First-principles data

Compound	Space group	Case	Method	Result
CaAl<sub>4</sub>Te<sub>7</sub>	Pmn2<sub>1</sub>, orthorhombic	at 300 K	r2SCAN+rVV10	κ<sub>L</sub> along a 1.0 W/(m K); lattice thermal conductivity κ<sub>l</sub> in the b direction 1.8 W/(m K); c-axis lattice thermal conductivity 1.9 W/(m K)
stannite-type Cu<sub>2</sub>CdSiTe<sub>4</sub>	-	at 300 K	r2SCAN+rVV10	κ<sub>ph</sub> 5.0 W/(m K); lattice thermal conductivity κ<sub>l</sub> in the absence of isotopic disorder 5.1 W/(m K); lattice thermal conductivity κ<sub>L</sub> for 100 nm grains 2.4 W/(m K); lattice thermal diffusivity (D<sub>lat</sub>) 3.5 mm²/s; isochoric heat capacity Cv 1.43 MJ/(m³ K); heat-capacity-weighted relative anharmonic linewidth (% of phonon frequency) 1.6
SrP2O6	P21/c	at 600 K	r2SCAN	κ<sub>ph</sub> 1.2 W/(m K); lattice thermal conductivity κ<sub>l</sub> in the absence of isotopic disorder 1.2 W/(m K); lattice thermal conductivity κ<sub>L</sub> for 100 nm grains 1.1 W/(m K); lattice thermal diffusivity (D<sub>lat</sub>) 0.48 mm²/s; isochoric heat capacity Cv 2.48 MJ/(m³ K); heat-capacity-weighted relative anharmonic linewidth (% of phonon frequency) 6.4
CaMg<sub>2</sub>TeO<sub>6</sub>	R3, rhombohedral	at 600 K	r2SCAN	κ<sub>ph</sub> 3.5 W/(m K); lattice thermal conductivity κ<sub>l</sub> in the absence of isotopic disorder 3.5 W/(m K); lattice thermal conductivity κ<sub>L</sub> for 100 nm grains 2.8 W/(m K); lattice thermal diffusivity (D<sub>lat</sub>) 1.1 mm²/s; isochoric heat capacity Cv 3.27 MJ/(m³ K); heat-capacity-weighted relative anharmonic linewidth (% of phonon frequency) 3.9
VCoSi	F-43m, cubic	at 600 K	r2SCAN	κ<sub>ph</sub> 27 W/(m K); lattice thermal conductivity κ<sub>l</sub> in the absence of isotopic disorder 28 W/(m K); lattice thermal conductivity κ<sub>L</sub> for 100 nm grains 19 W/(m K); lattice thermal diffusivity (D<sub>lat</sub>) 9.0 mm²/s; isochoric heat capacity Cv 3.05 MJ/(m³ K); heat-capacity-weighted relative anharmonic linewidth (% of phonon frequency) 0.57
MgMnSe<sub>2</sub>	R3m, rhombohedral	at 300 K	r2SCAN+rVV10	κ<sub>L</sub> along a 12 W/(m K); lattice thermal conductivity κ<sub>l</sub> in the b direction 12 W/(m K); c-axis lattice thermal conductivity 12 W/(m K)
LiSr<sub>3</sub>RuO<sub>6</sub>	R-3c, rhombohedral	at 300 K	r2SCAN	κ<sub>L</sub> along a 3.1 W/(m K); lattice thermal conductivity κ<sub>l</sub> in the b direction 3.1 W/(m K); c-axis lattice thermal conductivity 3.4 W/(m K)
ScCr2VO6	R3	at 600 K	r2SCAN+U	κ<sub>ph</sub> 8.6 W/(m K); lattice thermal conductivity κ<sub>l</sub> in the absence of isotopic disorder 8.6 W/(m K); lattice thermal conductivity κ<sub>L</sub> for 100 nm grains 6.3 W/(m K); lattice thermal diffusivity (D<sub>lat</sub>) 2.3 mm²/s; isochoric heat capacity Cv 3.71 MJ/(m³ K); heat-capacity-weighted relative anharmonic linewidth (% of phonon frequency) 2.2
InAsO<sub>4</sub>	I4<sub>1</sub>/amd, tetragonal	at 300 K	r2SCAN	κ<sub>L</sub> along a 5.8 W/(m K); lattice thermal conductivity κ<sub>l</sub> in the b direction 5.8 W/(m K); c-axis lattice thermal conductivity 7.2 W/(m K)
Tl<sub>2</sub>PdCl<sub>4</sub>	P4/mmm, tetragonal	at 300 K	r2SCAN+rVV10	κ<sub>L</sub> along a 0.55 W/(m K); lattice thermal conductivity κ<sub>l</sub> in the b direction 0.55 W/(m K); c-axis lattice thermal conductivity 0.59 W/(m K)
Ba<sub>7</sub>Pd(BO<sub>3</sub>)<sub>6</sub>	R-3, rhombohedral	at 300 K	r2SCAN	κ<sub>ph</sub> 1.4 W/(m K); lattice thermal conductivity κ<sub>l</sub> in the absence of isotopic disorder 1.4 W/(m K); lattice thermal conductivity κ<sub>L</sub> for 100 nm grains 1.2 W/(m K); lattice thermal diffusivity (D<sub>lat</sub>) 0.71 mm²/s; isochoric heat capacity Cv 1.96 MJ/(m³ K); heat-capacity-weighted relative anharmonic linewidth (% of phonon frequency) 2.8
K<sub>3</sub>FeO<sub>3</sub>	C2/m, monoclinic	at 300 K	r2SCAN+U	κ<sub>ph</sub> 1.3 W/(m K); lattice thermal conductivity κ<sub>l</sub> in the absence of isotopic disorder 1.3 W/(m K); lattice thermal conductivity κ<sub>L</sub> for 100 nm grains 1.2 W/(m K); lattice thermal diffusivity (D<sub>lat</sub>) 0.65 mm²/s; isochoric heat capacity Cv 2.02 MJ/(m³ K); heat-capacity-weighted relative anharmonic linewidth (% of phonon frequency) 6.8
AlBS3	Cmc21	at 300 K	r2SCAN+rVV10	κ<sub>ph</sub> 19 W/(m K); lattice thermal conductivity κ<sub>l</sub> in the absence of isotopic disorder 19 W/(m K); lattice thermal conductivity κ<sub>L</sub> for 100 nm grains 10 W/(m K); lattice thermal diffusivity (D<sub>lat</sub>) 9.8 mm²/s; isochoric heat capacity Cv 1.94 MJ/(m³ K); heat-capacity-weighted relative anharmonic linewidth (% of phonon frequency) 0.97
Ca<sub>6</sub>Te<sub>5</sub>	C2/m, monoclinic	at 300 K	r2SCAN+rVV10	κ<sub>L</sub> along a 4.8 W/(m K); lattice thermal conductivity κ<sub>l</sub> in the b direction 4.2 W/(m K); c-axis lattice thermal conductivity 4.9 W/(m K)
CuMn<sub>2</sub>(PO<sub>4</sub>)<sub>2</sub>	P-1, triclinic	at 300 K	r2SCAN+U	κ<sub>L</sub> along a 7.8 W/(m K); lattice thermal conductivity κ<sub>l</sub> in the b direction 7.2 W/(m K); c-axis lattice thermal conductivity 6.5 W/(m K)
TiIrZnAl	F-43m, cubic	at 300 K	r2SCAN	κ<sub>ph</sub> 8.1 W/(m K); lattice thermal conductivity κ<sub>l</sub> in the absence of isotopic disorder 8.3 W/(m K); lattice thermal conductivity κ<sub>L</sub> for 100 nm grains 6.2 W/(m K); lattice thermal diffusivity (D<sub>lat</sub>) 3.1 mm²/s; isochoric heat capacity Cv 2.64 MJ/(m³ K); heat-capacity-weighted relative anharmonic linewidth (% of phonon frequency) 1.4